Calculations on K₂CsTeH (P4/mmm) with DFT (PBEsol) (remark: doubtful: the cell and its end members may not have kept one structure) yield an energy of mixing from K3TeH and Cs3TeH in the Pm-3m structure of 35.34 meV/atom.
With PBE+D3(BJ), we obtain for KCs₂TeH (P4/mmm) (remark: doubtful: the cell and its end members may not have kept one structure) an energy of mixing from K3TeH and Cs3TeH in the Pm-3m structure of 35.38 meV/atom.